Calculated properties

## MnSb₂F₈ (#12)
r2SCAN+U+rVV10 results
remark: without LO-TO splitting
highest phonon wavenumber at q = 0 (without LO–TO splitting): 536 cm-1

## LiBa3SbO6 (R-3c)
r2SCAN results
remark: without LO-TO splitting
highest phonon wavenumber at q = 0 (without LO–TO splitting): 633 cm-1